Within GGA-PBEsol, AgIn2PSe2 (I-4m2) (+0.5% biaxial strain in the (001) plane) (remark: without LO-TO splitting) is found to have an ω_max(Γ) of 306 cm⁻¹. BeCd2Hg3Te6 (P3m1) was studied in TASK, where its calculated band gap equals 0.77 eV. Within rVV10, montroydite (HgO) ((001)-plane biaxial strain: +1%) (remark: without LO-TO splitting) is found to have an ω_max(Γ) of 537 cm⁻¹. FeB2 (Pnma) (external pressure of 20 GPa) was studied in r²SCAN, where its lowest zone-centre optic mode frequency (negative when imaginary) equals 275.4 cm⁻¹, its directionally averaged lattice thermal conductivity κL at 300 K equals 75.02 W/m-K and its isotopically pure lattice thermal conductivity κ_pure at 300 K, averaged over x, y and z equals 78.81 W/m-K. CaCo2Si2 (I4/mmm) (+2.4% biaxial strain in the (001) plane, other dimensions held) was studied in PET-MAD-S 1.6 (machine-learned potential), where its energy relative to the unstrained structure equals 15.19 meV/atom and its direction-averaged in-plane stress σip (positive for tension) equals 6.532 GPa. Within HSE, La2AlTe (Cmcm) is found to have a lowest zone-centre optic mode frequency (negative when imaginary) of 43.12 cm⁻¹. Pb2Sn2S3Se (R-3m) (-3% uniaxial strain along [0001]) was studied in MACE-MPA-0 (machine-learned potential), where its energy relative to the unstrained structure equals 2.515 meV/atom and its axial stress under uniaxial loading (tensile positive) equals -0.955 GPa. Within HSE, Pt2AgAu5 (I4/mmm) is found to have a lowest zone-centre optic mode frequency (negative when imaginary) of 57.83 cm⁻¹. Within MACE-MPA-0 (machine-learned potential), VCu2Zn (P4/mmm) is found to have a V/N of 12.7 Å3/atom. Within HSE, Cu2Al3 (P-3m1) (+2.4% [11-20]/[0001] shear strain) is found to have a lowest zone-centre optic mode frequency (negative when imaginary) of 121.8 cm⁻¹. CaLaCoCu (Amm2) was studied in HSE, where its V/N equals 22.9 Å3/atom. Within GGA-PBEsol, Mg2ZnCdO4 (I-4) is found to have a formation enthalpy of -1.93 eV atom⁻¹.